First-principles data

Task: estimate the r2SCAN result for HfZr2Ir6Pt3 [C2/m].
Answer: mean distance from Zr to its 12 nearest neighbours 2.807 Å and mean distance from Hf to its 12 nearest neighbours 2.802 Å